Computed values

With DFT (PBEsol), we obtain for the point defect V_N^0 (next to 2 Ge and 2 Si) in Ge1 N4 Si2 (#74) (28-atom cell) an average outward relaxation of the first-neighbor shell around the defect of 0.001 Å and a greatest distance moved by any host atom of 0.135 Å.